| crystal | system | functional | remark | log10 of the prefactor of molecular desorption in s⁻¹ at 250 °C | base-10 logarithm of the rate constant for desorption of the intact molecule in s⁻¹ at 150 °C | base-10 logarithm of the rate constant for desorption of the intact molecule in s⁻¹ at 250 °C | base-10 logarithm of the rate constant for desorption of the intact molecule in s⁻¹ at 350 °C | base-10 logarithm of the rate constant for desorption of the intact molecule in s⁻¹ at 450 °C |
|---|---|---|---|---|---|---|---|---|
| methylated a-SiO$_{2}$ (SiOCH model) with 2.8 Si-CH$_{3}$ and 1.4 OH per nm² | H2 adsorbed on a full inhibitor layer of bis(dimethylamino)dimethylsilane (bound by SiMe2(NMe2)2 + H* → SiC4H12N* + C2H7N; 0.7 per nm²), supercell area of 1.45 nm² | transition-state theory on r²SCAN+rVV10 | this method missed its lab check on layers' densities and losses; one patch of a glass that a learned potential made; the slab may have a lower form | 12.5 | 12.9 | 12.9 | 12.8 | 12.7 |